Computed values

Compound & Symmetry & System & Theory & Remark & Result \\
\hline
Nb5B6 & Cmmm, #65 & with the a axis shorter than b & HSE & not checked against measurements & (ρ₀λ)_a, constant mean free path 12.0 ×10⁻¹⁶ Ω m²; ρ₀λ product along b (constant mean free path approximation) 12.9 ×10⁻¹⁶ Ω m²; ρ₀λ product along c (constant mean free path approximation) 14.1 ×10⁻¹⁶ Ω m²; direction-averaged ρ₀λ product (constant mean free path approximation) 12.9 ×10⁻¹⁶ Ω m² \\
CaCuSn & Imm2, #44 & r2SCAN structure, axes a < c < b & r2SCAN with spin–orbit coupling & - & (ρ₀λ)_a, constant mean free path 16.3 ×10⁻¹⁶ Ω m²; ρ₀λ product along b (constant mean free path approximation) 43.3 ×10⁻¹⁶ Ω m²; ρ₀λ product along c (constant mean free path approximation) 38.7 ×10⁻¹⁶ Ω m²; resistivity-mean free path product ρλ in the constant-λ approximation (from the orientationally averaged conductivity) 27.2 ×10⁻¹⁶ Ω m² \\